First-principles data

Formula & Space group & Case & Theory & Total gallium spin population [electrons] & Total nitrogen spin population [electrons] & Total rhodium spin population [electrons] \\
\hline
wurtzite gallium(III) nitride & P63mc & Rh_i defect, charge +1, spin 1, about C3v symmetry & PBEsol on HSE06 geometries & 0.13 & 0.63 & 1.24 \\